Simulation summary

| compound | symmetry | case | theory | calculated bandgap [eV] |
|---|---|---|---|---|
| β-Ge3N4 | P63/m | (0001) surface, 4.6 Å film | GGA-PBEsol | 0.39 |